Q: What does PBEsol give for BiIn (No. 225)?
A: The single-crystal elastic constant C44 is 1.06 GPa and the polycrystalline Poisson's ratio ν (Hill average) is 0.405.

Task: estimate the PET-MAD-S 1.6+D3(BJ) (machine-learned potential) result for Ga5Al2Sb7 (I-4m2).
Answer: single-crystal elastic constant C44 37.15 GPa, polycrystalline Poisson's ratio ν (Hill average) 0.270, hardness (Vickers, empirical estimate) 4.245 GPa, polycrystalline longitudinal elastic wave velocity vl 4.143 km s⁻¹, transverse wave speed cT in a polycrystalline solid 2.324 km s⁻¹ and elastic Debye temperature θD 251.8 K

Q: What does PET-OMat-S+D3(BJ) (machine-learned potential) give for CuC4N6 (No. 136) (with the lattice vectors of MnC4N6)?
A: The single-crystal elastic constant C44 is 8.38 GPa and the polycrystalline Poisson's ratio ν (Hill average) is 0.251.

Task: estimate the MACE-MPA-0+D3(BJ) (machine-learned potential) result for Zn4MgSe4Te (No. 160).
Answer: single-crystal elastic constant C44 12.78 GPa, polycrystalline Poisson's ratio ν (Hill average) 0.347, polycrystalline longitudinal elastic wave velocity vl 4.023 km s⁻¹, transverse wave speed cT in a polycrystalline solid 1.945 km s⁻¹ and elastic Debye temperature θD 223.8 K

Q: What does MACE-MPA-0 (machine-learned potential) give for Ag2B (No. 194)?
A: The single-crystal elastic constant C44 is 28.29 GPa, the polycrystalline Poisson's ratio ν (Hill average) is 0.352, the polycrystalline longitudinal elastic wave velocity vl is 3.557 km s⁻¹, the transverse wave speed cT in a polycrystalline solid is 1.699 km s⁻¹ and the elastic Debye temperature θD is 231.2 K.

Q: What does PET-OMat-S (machine-learned potential) give for Be2Zn2STe3 (R3m)?
A: The single-crystal elastic constant C44 is 27.91 GPa, the polycrystalline Poisson's ratio ν (Hill average) is 0.252, the polycrystalline longitudinal elastic wave velocity vl is 4.388 km s⁻¹, the transverse wave speed cT in a polycrystalline solid is 2.527 km s⁻¹ and the elastic Debye temperature θD is 290.8 K.

Task: estimate the PET-OMat-S (machine-learned potential) result for Hf8FeCoZn2 (I4/mmm).
Answer: single-crystal elastic constant C44 57.86 GPa, polycrystalline Poisson's ratio ν (Hill average) 0.312, polycrystalline longitudinal elastic wave velocity vl 3.822 km s⁻¹, transverse wave speed cT in a polycrystalline solid 1.996 km s⁻¹ and elastic Debye temperature θD 250.3 K

Q: What does PET-MAD-S 1.6 (machine-learned potential) give for Cd7S6Te (No. 166)?
A: The single-crystal elastic constant C44 is 33.13 GPa, the polycrystalline Poisson's ratio ν (Hill average) is 0.319, the polycrystalline longitudinal elastic wave velocity vl is 4.352 km s⁻¹, the transverse wave speed cT in a polycrystalline solid is 2.244 km s⁻¹ and the elastic Debye temperature θD is 270.3 K.

Task: estimate the PBEsol result for FeRbF6 (No. 166) (with the lattice vectors of RbRuF6).
Answer: single-crystal elastic constant C44 3.48 GPa and maximum site-projected spin moment 2.359 μ_B

Q: What does PET-MAD-S 1.6 (machine-learned potential) give for Al7Ag2Y3 (No. 166)?
A: The single-crystal elastic constant C44 is 51.09 GPa, the polycrystalline Poisson's ratio ν (Hill average) is 0.242, the polycrystalline longitudinal elastic wave velocity vl is 5.507 km s⁻¹, the transverse wave speed cT in a polycrystalline solid is 3.213 km s⁻¹ and the elastic Debye temperature θD is 394.8 K.

Q: What does MACE-MPA-0 (machine-learned potential) give for Hg3Be3SeTe5 (No. 156)?
A: The single-crystal elastic constant C44 is 12.70 GPa, the polycrystalline Poisson's ratio ν (Hill average) is 0.339, the polycrystalline longitudinal elastic wave velocity vl is 3.278 km s⁻¹, the transverse wave speed cT in a polycrystalline solid is 1.619 km s⁻¹ and the elastic Debye temperature θD is 177.2 K.

Task: estimate the SevenNet-l3i5 (machine-learned potential) result for BaNiGe3 (I4mm).
Answer: single-crystal elastic constant C44 22.23 GPa, polycrystalline Poisson's ratio ν (Hill average) 0.336, polycrystalline longitudinal elastic wave velocity vl 3.669 km s⁻¹, transverse wave speed cT in a polycrystalline solid 1.824 km s⁻¹ and elastic Debye temperature θD 221.3 K

Q: What does PET-MAD-S 1.6 (machine-learned potential) give for Mg5Se4Te (No. 160)?
A: The single-crystal elastic constant C44 is 14.65 GPa, the polycrystalline Poisson's ratio ν (Hill average) is 0.334, the polycrystalline longitudinal elastic wave velocity vl is 4.441 km s⁻¹, the transverse wave speed cT in a polycrystalline solid is 2.216 km s⁻¹ and the elastic Debye temperature θD is 244.5 K.

Q: What does MACE-MPA-0 (machine-learned potential) give for SnGe3S2Te2 (No. 166)?
A: The single-crystal elastic constant C44 is 39.80 GPa, the polycrystalline Poisson's ratio ν (Hill average) is 0.300, the polycrystalline longitudinal elastic wave velocity vl is 4.000 km s⁻¹, the transverse wave speed cT in a polycrystalline solid is 2.139 km s⁻¹ and the elastic Debye temperature θD is 243.9 K.

Q: What does MACE-MPA-0 (machine-learned potential) give for Pb3Nb2ZrO9 (P-3m1)?
A: The single-crystal elastic constant C44 is 56.59 GPa, the polycrystalline Poisson's ratio ν (Hill average) is 0.356, the polycrystalline longitudinal elastic wave velocity vl is 5.151 km s⁻¹, the transverse wave speed cT in a polycrystalline solid is 2.438 km s⁻¹ and the elastic Debye temperature θD is 336.9 K.

Q: What does PET-MAD-S 1.6 (machine-learned potential) give for SnIn2STe2 (No. 156)?
A: The single-crystal elastic constant C44 is 20.71 GPa, the polycrystalline Poisson's ratio ν (Hill average) is 0.280, the polycrystalline longitudinal elastic wave velocity vl is 2.940 km s⁻¹, the transverse wave speed cT in a polycrystalline solid is 1.626 km s⁻¹ and the elastic Debye temperature θD is 176.3 K.

Task: estimate the PET-OMat-S (machine-learned potential) result for Al2CrNb3Si2 (No. 156).
Answer: single-crystal elastic constant C44 123.9 GPa, polycrystalline Poisson's ratio ν (Hill average) 0.310, polycrystalline longitudinal elastic wave velocity vl 6.256 km s⁻¹, transverse wave speed cT in a polycrystalline solid 3.285 km s⁻¹ and elastic Debye temperature θD 425.3 K

Task: estimate the MACE-MPA-0 (machine-learned potential) result for LaPtPO (P4/nmm) (remark: doubtful: it relaxed to a cell whose proportions differ from the given one's by over 8%).
Answer: single-crystal elastic constant C44 24.90 GPa, polycrystalline Poisson's ratio ν (Hill average) 0.344, polycrystalline longitudinal elastic wave velocity vl 4.151 km s⁻¹, transverse wave speed cT in a polycrystalline solid 2.022 km s⁻¹ and elastic Debye temperature θD 259.1 K

Task: estimate the MACE-MPA-0 (machine-learned potential) result for PbGaIO6 (No. 149).
Answer: single-crystal elastic constant C44 35.90 GPa, polycrystalline Poisson's ratio ν (Hill average) 0.288, polycrystalline longitudinal elastic wave velocity vl 4.650 km s⁻¹, transverse wave speed cT in a polycrystalline solid 2.538 km s⁻¹ and elastic Debye temperature θD 344.8 K

Task: estimate the SevenNet-l3i5 (machine-learned potential) result for CdBa2O3 (No. 139).
Answer: single-crystal elastic constant C44 26.82 GPa, polycrystalline Poisson's ratio ν (Hill average) 0.257, polycrystalline longitudinal elastic wave velocity vl 3.776 km s⁻¹, transverse wave speed cT in a polycrystalline solid 2.161 km s⁻¹ and elastic Debye temperature θD 263.9 K

Q: What does PET-OMat-S (machine-learned potential) give for Ag3Zn3La2Sr (No. 189)?
A: The single-crystal elastic constant C44 is 14.50 GPa, the polycrystalline Poisson's ratio ν (Hill average) is 0.358, the polycrystalline longitudinal elastic wave velocity vl is 3.104 km s⁻¹, the transverse wave speed cT in a polycrystalline solid is 1.458 km s⁻¹ and the elastic Debye temperature θD is 167.7 K.

Q: What does SevenNet-l3i5 (machine-learned potential) give for YSr2O3 (No. 164) (P-3m1 ordering, 17% unlike pairs)?
A: The single-crystal elastic constant C44 is 46.31 GPa, the max. Γ phonon freq. (computed cell) is 382.5 cm^-1, the total energy minus that of the P-3m1 configuration in which 33% of pairs are unlike is -18.60 meV/atom, the polycrystalline Poisson's ratio ν (Hill average) is 0.281, the polycrystalline longitudinal elastic wave velocity vl is 5.369 km s⁻¹ and the transverse wave speed cT in a polycrystalline solid is 2.966 km s⁻¹.

Task: estimate the PET-OMat-S (machine-learned potential) result for AlPd7Ge2 (No. 139).
Answer: single-crystal elastic constant C44 58.95 GPa, polycrystalline Poisson's ratio ν (Hill average) 0.345, polycrystalline longitudinal elastic wave velocity vl 4.770 km s⁻¹, transverse wave speed cT in a polycrystalline solid 2.322 km s⁻¹ and elastic Debye temperature θD 308.0 K

Q: What does PET-OMat-S (machine-learned potential) give for ZrTiC2 (P-3m1)?
A: The single-crystal elastic constant C44 is 164.9 GPa, the polycrystalline Poisson's ratio ν (Hill average) is 0.209, the polycrystalline longitudinal elastic wave velocity vl is 8.731 km s⁻¹, the transverse wave speed cT in a polycrystalline solid is 5.296 km s⁻¹ and the elastic Debye temperature θD is 768.6 K.

Q: What does SevenNet-l3i5+D3(BJ) (machine-learned potential) give for TiAlCuSe4 (No. 82)?
A: The single-crystal elastic constant C44 is 24.90 GPa, the polycrystalline Poisson's ratio ν (Hill average) is 0.334, the polycrystalline longitudinal elastic wave velocity vl is 3.747 km s⁻¹, the transverse wave speed cT in a polycrystalline solid is 1.871 km s⁻¹ and the elastic Debye temperature θD is 219.6 K.

Task: estimate the MACE-MPA-0 (machine-learned potential) result for Ti2SiMoC4 (P3m1).
Answer: single-crystal elastic constant C44 45.32 GPa, polycrystalline Poisson's ratio ν (Hill average) 0.337, polycrystalline longitudinal elastic wave velocity vl 7.099 km s⁻¹, transverse wave speed cT in a polycrystalline solid 3.521 km s⁻¹ and elastic Debye temperature θD 508.2 K

Q: What does SevenNet-0 (machine-learned potential) give for GaB2NP2 (P3m1) (on the lattice of GaB2NAs2)?
A: The single-crystal elastic constant C44 is 32.88 GPa, the polycrystalline Poisson's ratio ν (Hill average) is 0.219, the polycrystalline longitudinal elastic wave velocity vl is 5.606 km s⁻¹, the transverse wave speed cT in a polycrystalline solid is 3.363 km s⁻¹ and the elastic Debye temperature θD is 462.8 K.

Q: What does SevenNet-l3i5 (machine-learned potential) give for Pd4BaO8 (No. 166)?
A: The single-crystal elastic constant C44 is 16.37 GPa, the polycrystalline Poisson's ratio ν (Hill average) is 0.303, the polycrystalline longitudinal elastic wave velocity vl is 4.514 km s⁻¹, the transverse wave speed cT in a polycrystalline solid is 2.399 km s⁻¹ and the elastic Debye temperature θD is 315.6 K.

Task: estimate the PET-OMat-S (machine-learned potential) result for NpCo2 (R-3m) (remark: doubtful).
Answer: single-crystal elastic constant C44 37.87 GPa, max. Γ phonon freq. (computed cell) 321.8 cm^-1, polycrystalline Poisson's ratio ν (Hill average) 0.359, polycrystalline longitudinal elastic wave velocity vl 3.587 km s⁻¹, transverse wave speed cT in a polycrystalline solid 1.683 km s⁻¹ and elastic Debye temperature θD 235.8 K

Task: estimate the MACE-MPA-0 (machine-learned potential) result for MoCoPt2 (P4/mmm).
Answer: single-crystal elastic constant C44 137.8 GPa, polycrystalline Poisson's ratio ν (Hill average) 0.289, polycrystalline longitudinal elastic wave velocity vl 5.204 km s⁻¹, transverse wave speed cT in a polycrystalline solid 2.833 km s⁻¹ and elastic Debye temperature θD 386.9 K

Task: estimate the PBEsol result for PdFe4Hf (No. 216).
Answer: single-crystal elastic constant C44 114.4 GPa, maximum site-projected spin moment 1.935 μ_B, polycrystalline Poisson's ratio ν (Hill average) 0.271, polycrystalline longitudinal elastic wave velocity vl 5.389 km s⁻¹, transverse wave speed cT in a polycrystalline solid 3.019 km s⁻¹ and elastic Debye temperature θD 427.3 K

Q: What does PET-OMat-S (machine-learned potential) give for In8Cu2AuCo (No. 139)?
A: The single-crystal elastic constant C44 is 23.85 GPa, the polycrystalline Poisson's ratio ν (Hill average) is 0.325, the polycrystalline longitudinal elastic wave velocity vl is 3.308 km s⁻¹, the transverse wave speed cT in a polycrystalline solid is 1.684 km s⁻¹ and the elastic Debye temperature θD is 200.8 K.